Computed values

Q: What does MACE-MPA-0 (machine-learned potential) give for CdPbGeO4 in Pmc21 (+0.8% biaxial strain in the (100) plane)?
A: The min. optical phonon freq. at Γ (imag. as negative) is 26.78 cm⁻¹.

Q: What does WC give for Ti2NbAu in P4/mmm?
A: The density of electronic states g(E) within roughly 0.2 eV on either side of the Fermi level is 1.115 states/eV per atom and the mean Fermi speed is 3.150 10⁵ m/s.

Task: estimate the HSE03 result for tetragonal Ti3FeRh2 in P4/mmm.
Answer: volume per atom 14.0 Å3/atom

Q: What does AM05+SOC give for monoclinic ZrVS4 in P2/m?
A: The magnetic moment per atom is 0.17 μ_B/atom.